Computed values

## the reaction CH3CHCH2* → CH3CHCH* + H* on Rh(100)
r²SCAN+rVV10//rev-vdW-DF2 results
remark: the same calculation in rev-vdW-DF2 missed its lab check
forward activation barrier from the adsorbed reactant: 0.29 eV
saddle-point energy with respect to the gaseous reactant: -1.42 eV

## MoO2Cl2* → MoOCl2* + O* on Mo(321) already carrying 16.2 × 10¹⁴ B adatoms/cm², slab area 1.11 × 10⁻¹⁴ cm² per cell
r²SCAN+rVV10//rev-vdW-DF2 results
remark: the same calculation in rev-vdW-DF2 missed its lab check on clean surfaces' barriers; it may split as it lands; the search may have missed a lower arrangement of the layer
forward activation barrier from the adsorbed reactant: 1.22 eV

## reaction Ru(CH2CHCHCH2)(PhEt)* → Ru(CH2CHCCH2)(PhEt)* + H* on Ru(10-15) precovered with 1.2 PhEt per nm², 1.69 nm² cell, PhEt: ethylbenzene
optB88-vdW//rev-vdW-DF2 results
remark: the same calculation in rev-vdW-DF2 missed its lab check on clean surfaces' barriers; an adsorbate's ring lies on the surface, and has nearly left its metal
forward activation barrier from the adsorbed reactant: 0.77 eV

## fragmentation of surface-bound Ir(acac)(CO)2 into Ir(CO)2 and acac adsorbates on iridium (100), acac: acetylacetonate
RPBE//rev-vdW-DF2 results
remark: it probably has a faster way to split; only an estimate, as no saddle converged
forward activation barrier from the adsorbed reactant: 0.53 eV
saddle-point energy with respect to the gaseous reactant: -0.51 eV